Computed values

[PBEsol ΔSCF on r²SCAN+rVV10 geometries] F-terminated m-HfO₂(-111) (18.3 F nm⁻²), surface O atom (bonded to 3 Hf; 3.2 Å below the adsorbate-free surface's top heavy atom; one of 2 alike) beside intact adsorbed SiMe3(NMe2), 0.76 nm⁻² coverage (remark: its lab check passed, but had no case like this; the surface is metastable, as it has a lower form; a bond of the surface opens): oxygen 1s ionisation energy referred to the adsorbate-free surface's vacuum level after calibration against a single measured line = 537.53 eV, O 1s BE shift from the substrate signal = -0.30 eV
[LC-ωPBE-D3(BJ)/SMD//B3LYP-D4 with no outer waters] aqueous conversion of [Ni(H2PO4)2(H2O)4] (octahedral, triplet, ligand bound by 2 phosphoryl O, protonated at phosphoryl O ×4) to [Ni(H2PO4)2(H2O)3] (octahedral, triplet, ligand bound by 3 phosphoryl O, protonated at phosphoryl O ×4), balanced by liquid water; ligand, in any protonation state: phosphate (remark: not checked against measurements): change in standard Gibbs free energy at 25 °C = 15.1 kJ/mol